r2SCAN+rVV10 gives the short-circuited Nb(110)/Pca2_1-ZrO$_2$(001)/Nb(110) heterostructure (8 cation planes thick, bcc Nb strained to fit the film, abrupt single-domain model, polarization counted from cubic fluorite, at the interface that the polarization points toward) (remark: not checked against measurements; the film reconstructed here) a density of atomic contacts across the interface between film-side O and electrode-side Nb of 18.8 per nm², a minimum distance between O in the film and Nb in the electrode of 2.11 Å, an average O(film)–Nb(electrode) contact distance of 2.24 Å, a density of atomic contacts across the interface between film-side Zr and electrode-side Nb of 30.0 per nm², a minimum distance between Zr in the film and Nb in the electrode of 2.90 Å and an average Zr(film)–Nb(electrode) contact distance of 3.29 Å.
r2SCAN+rVV10 predicts that tetragonal (P4mm) PbZr$_{0.5}$Ti$_{0.5}$O$_3$(001) sandwiched between NbO$_2$-terminated SrNbO$_3$(001) electrodes under short-circuit conditions (17 cation planes thick, ending in PbO, ordered alloy, cubic perovskite SrNbO3 strained to fit the film, abrupt single-domain model, at the interface that the polarization points away from) (remark: not checked against measurements) has a density of atomic contacts across the interface between film-side O and electrode-side Nb of 6.3 per nm², a minimum distance between O in the film and Nb in the electrode of 1.87 Å, an average O(film)–Nb(electrode) contact distance of 1.89 Å, a density of atomic contacts across the interface between film-side Pb and electrode-side Nb of 25.2 per nm², a minimum distance between Pb in the film and Nb in the electrode of 3.67 Å and an average Pb(film)–Nb(electrode) contact distance of 3.68 Å.